Computed values

Within PET-OMAD-S (machine-learned potential), Si11Ge (C2) is found to have a polycrystalline transverse sound velocity of 4.058 km s⁻¹ and a Θ_D (elastic) of 512.9 K.
Within r²SCAN, Bi₂GaZr₂Hf₄ (Amm2) is found to have a polycrystalline transverse sound velocity of 2.255 km s⁻¹ and a Θ_D (elastic) of 266.1 K.